formula; space group; case; functional; remark; result
SiO2(101) (α-cristobalite, single SiOH: 4.9 nm⁻²); -; "C atom (in a molecule with no bond to the surface; bonded to N and 2 C; C-N 1.37 Å, C-C 1.40 to 1.41 Å) of intact adsorbed benzotriazole, surface concentration Γ = 0.61 nm⁻²"; r2SCAN on r2SCAN+rVV10 geometries; -; "Bader charge of C (ground state) 0.49 e; Bader charge of C (with the core hole, counting its charge) -0.83 e; adsorbate's gain of Bader electrons with the core hole (which overstates the charge transfer) 0.08"
pristine Cu(111); -; "C atom (in C5H5Mg; bonded to H, 2 C and Mg; one of 5 alike) of reacted MgCp2 (split into C5H5Mg (on Cu) and C5H5 (on Cu)), surface concentration Γ = 1.14 nm⁻²"; r2SCAN on r2SCAN+rVV10 geometries; "other products may be lower; a charge-transfer final state, so the main line may lie higher"; "Bader charge of C (with the core hole, counting its charge) -1.29 e; adsorbate's gain of Bader electrons with the core hole (which overstates the charge transfer) 0.60"
bare TiN(100) surface; -; "C atom (in C9H17HfN2; bonded to H, 2 C and Hf; one of 5 alike) of the adsorbed product of the step HfCp(NMe2)3 → Hf(C5H5)(NMe2)2* + NMe2*, surface concentration Γ = 0.86 nm⁻²"; r2SCAN on r2SCAN+rVV10 geometries; "the program warned about the relaxation's electronic state; the product may have lower forms"; "Bader charge of C (ground state) -0.23 e; Bader charge of C (with the core hole, counting its charge) -1.32 e; adsorbate's gain of Bader electrons with the core hole (which overstates the charge transfer) 0.88; range of the initial-state C 1s shifts over the like atoms (highest less lowest) 0.09 eV"
(2×2)-O_hcp/Ru(0001) at θ_O = 0.25; -; "C atom (bonded to H and 2 C, and to Ru of the surface; one of 4 alike) of intact adsorbed benzaldehyde, surface concentration Γ = 0.99 nm⁻²"; r2SCAN on r2SCAN+rVV10 geometries; a bond of the surface opens; "Bader charge of C (ground state) -0.11 e; Bader charge of C (with the core hole, counting its charge) -1.21 e; adsorbate's gain of Bader electrons with the core hole (which overstates the charge transfer) 0.87; range of the initial-state C 1s shifts over the like atoms (highest less lowest) 0.64 eV"
pristine Mo(110); -; "C atom (in C8H10O2Ru; bonded to 3 C and Ru; one of 2 alike) of the adsorbed product of the step Ru(dmbd)(CO)3 → Ru(dmbd)(CO)2* + CO* (dmbd = 2,3-dimethylbutadiene), surface concentration Γ = 0.89 nm⁻²"; r2SCAN on r2SCAN+rVV10 geometries; the product may have lower forms; "Bader charge of C (ground state) -0.11 e; range of the initial-state C 1s shifts over the like atoms (highest less lowest) 0.09 eV"
bare, unpassivated (001) surface of the C54 polymorph of TiSi2; -; C atom (bonded to 3 H and C) of intact adsorbed EtOH, surface concentration Γ = 0.64 nm⁻²; r2SCAN on r2SCAN+rVV10 geometries; "the thin slab distorts; the surface is metastable, as it has a lower form; the hole is probably overscreened in this small cell"; "Bader charge of C (with the core hole, counting its charge) -1.14 e; adsorbate's gain of Bader electrons with the core hole (which overstates the charge transfer) 0.40"
bare Pnma-NiSi(010) (shortest cell edge along b); -; "C atom (in C2H6ClSi; bonded to 3 H and Si; one of 2 alike) of reacted SiMe2Cl2 (split into C2H6ClSi (on Ni and Si) and Cl (on Si)), surface concentration Γ = 0.89 nm⁻²"; r2SCAN on r2SCAN+rVV10 geometries; "the thin slab distorts; the surface is metastable, as it has a lower form; other products may be lower"; "Bader charge of C (ground state) -0.78 e; Bader charge of C (with the core hole, counting its charge) -1.43 e; adsorbate's gain of Bader electrons with the core hole (which overstates the charge transfer) 0.70"
bare NiAl(110) surface; -; C atom (bonded to 2 O and C) of intact adsorbed acetic acid, surface concentration Γ = 1.08 nm⁻²; r2SCAN on r2SCAN+rVV10 geometries; at best metastable, as a reacted form is lower; "Bader charge of C (ground state) 1.60 e; Bader charge of C (with the core hole, counting its charge) 0.34 e; adsorbate's gain of Bader electrons with the core hole (which overstates the charge transfer) 1.04"
a-InGaZnO4 with OH coverage of 6.9 nm⁻²; -; "C atom (in C4H10Al; bonded to 3 H and C; C-C 1.54 Å) of reacted AlEt3 (split into C4H10Al (on O) and C2H5 (on Ga)), surface concentration Γ = 0.86 nm⁻²"; r2SCAN on r2SCAN+rVV10 geometries; "one small patch, and a learned potential made the glass; the surface is metastable, as it has a lower form; other products may be lower"; "Bader charge of C (ground state) -0.01 e; Bader charge of C (with the core hole, counting its charge) -1.08 e; adsorbate's gain of Bader electrons with the core hole (which overstates the charge transfer) 0.12"
bare RuAl(110); -; "C atom (bonded to H, 2 C and Ru; one of 8 alike) of intact adsorbed RuCp2, coverage 1.00 per nm²"; r2SCAN on r2SCAN+rVV10 geometries; at best metastable, as a reacted form is lower; "Bader charge of C (ground state) -0.15 e; range of the initial-state C 1s shifts over the like atoms (highest less lowest) 0.08 eV"
4H-carborundum; -; Cl_C-F_i complex, 4H structure, charge state +2, at the carbon site coordinated by 4 silicon atoms at 1.89 Å; r2SCAN meta-GGA; -; "Bader charge of C (one atom 3.1 Å from the defect's centre) -2.70 e; Bader charge of C (mean over 2 atoms 3.2 Å from the defect's centre) -2.72 e; Bader charge of C (mean over 3 atoms 3.7 Å from the defect's centre) -2.72 e; Bader charge of Si (one atom 3.8 Å from the defect's centre) 2.73 e"
0.25 ML O(fcc)/Ir(111)-(2×2); -; C atom (bonded to O, and to Ir of the surface) of intact adsorbed Mo(CO)6, surface concentration Γ = 0.98 nm⁻²; r2SCAN on r2SCAN+rVV10 geometries; "partly dissociated, with a bond stretched by over 18%; at best metastable, as a reacted form is lower; a bond of the surface opens"; "Bader charge of C (ground state) 0.95 e; Bader charge of C (with the core hole, counting its charge) 0.21 e; adsorbate's gain of Bader electrons with the core hole (which overstates the charge transfer) 1.19"
gaseous fluorotrimethylsilane (SiMe3F); -; "C atom (bonded to 3 H and Si; one of 3 alike), isolated-molecule calculation"; r2SCAN on r2SCAN+rVV10 geometries; -; "Bader charge of C (ground state) -0.69 e; Bader charge of C (with the core hole, counting its charge) -1.38 e"
amorphous HfO2 surface at a coverage of 6.7 F atoms per nm²; -; "C atom (bonded to H, N and C; one of 2 alike) of intact adsorbed pyridine, surface concentration Γ = 0.84 nm⁻²"; r2SCAN on r2SCAN+rVV10 geometries; "one small patch, and a learned potential made the glass; the surface is metastable, as it has a lower form"; "Bader charge of C (ground state) 0.56 e; Bader charge of C (with the core hole, counting its charge) -0.71 e; adsorbate's gain of Bader electrons with the core hole (which overstates the charge transfer) 0.13"
bare Co(0001); -; C atom (bonded to N and 2 C) of intact adsorbed aniline, coverage 1.19 per nm²; r2SCAN on r2SCAN+rVV10 geometries; -; "Bader charge of C (ground state) 0.25 e; Bader charge of C (with the core hole, counting its charge) -0.85 e; adsorbate's gain of Bader electrons with the core hole (which overstates the charge transfer) 0.87"
bare Rh(111); -; C atom (bonded to 2 H and 2 C) of intact adsorbed EtCOOH, coverage 1.01 per nm²; r2SCAN on r2SCAN+rVV10 geometries; "the hole is probably overscreened in this small cell; a charge-transfer final state, so the main line may lie higher"; "Bader charge of C (with the core hole, counting its charge) -1.06 e; adsorbate's gain of Bader electrons with the core hole (which overstates the charge transfer) 0.46"
AlN; P63mc; C on N's site at the I1 stacking fault on (0001), charge -1; r2SCAN meta-GGA; -; "Bader charge of C (on the site nearest the fault plane) -3.08 e; distance from C to its nearest atom (on the site nearest the fault plane) 1.893 Å; Bader charge of C (far from the fault) -3.09 e; distance from C to its nearest atom (far from the fault) 1.887 Å"
adsorbate-free β-Si3N4(0001); -; "C atom (in C5H7O2; bonded to 3 H and C; one of 2 alike) of reacted acetylacetone (enol) (split into C5H7O2 (on N and Si) and H (on N)), surface concentration Γ = 0.67 nm⁻²"; r2SCAN on r2SCAN+rVV10 geometries; "the surface is metastable, as it has a lower form; other products may be lower"; "Bader charge of C (ground state) 0.01 e; Bader charge of C (with the core hole, counting its charge) -1.09 e; adsorbate's gain of Bader electrons with the core hole (which overstates the charge transfer) 0.27; range of the initial-state C 1s shifts over the like atoms (highest less lowest) 0.09 eV"
Si(100)-(2×1) slab with one NH2 at the same end of every dimer in a row and one H at the opposite end; -; "C atom (in C5H8O2; bonded to O and 2 C, and to Si of the surface) of reacted acetylacetone (enol) (inserted into a surface Si-Si bond), surface concentration Γ = 0.85 nm⁻²"; r2SCAN on r2SCAN+rVV10 geometries; other products may be lower; "Bader charge of C (ground state) -0.09 e; Bader charge of C (with the core hole, counting its charge) -0.80 e; adsorbate's gain of Bader electrons with the core hole (which overstates the charge transfer) 0.35"
clean α-Al2O3(0001); -; C atom (bonded to H and 3 F) of intact adsorbed CHF3, surface concentration Γ = 0.73 nm⁻²; r2SCAN on r2SCAN+rVV10 geometries; less sure, as electrons probably drifted into a level that the hole pulls down; "Bader charge of C (with the core hole, counting its charge) 0.83 e; adsorbate's gain of Bader electrons with the core hole (which overstates the charge transfer) 0.25"
pristine W(110); -; C atom (bonded to 3 H and C) of intact adsorbed BuOH, surface concentration Γ = 0.88 nm⁻²; r2SCAN on r2SCAN+rVV10 geometries; -; Bader charge of C (ground state) 0.01 e
bare GaN(10-10) surface; -; "C atom (in CH3In; bonded to 3 H and In) of reacted InMe3 (split into CH3In (on Ga and N), CH3 (on N) and CH3 (on Ga)), surface concentration Γ = 1.01 nm⁻²"; r2SCAN on r2SCAN+rVV10 geometries; other products may be lower; "Bader charge of C (ground state) -0.38 e; Bader charge of C (with the core hole, counting its charge) -1.22 e; adsorbate's gain of Bader electrons with the core hole (which overstates the charge transfer) 0.39"
gaseous ethyldimethylamine (NEtMe2); -; C atom (bonded to 2 H, N and C), isolated-molecule calculation; r2SCAN on r2SCAN+rVV10 geometries; -; "Bader charge of C (ground state) 0.40 e; Bader charge of C (with the core hole, counting its charge) -0.74 e"
gaseous toluene; -; "C atom (bonded to H and 2 C; the 2nd highest in binding energy of 3 such), isolated molecule"; r2SCAN on r2SCAN+rVV10 geometries; -; "Bader charge of C (ground state) -0.02 e; Bader charge of C (with the core hole, counting its charge) -1.25 e"